PBEsol+SOC run on CaCoMnGe₂ in No. 119 finished: magnetic moment = 0.47 μB per atom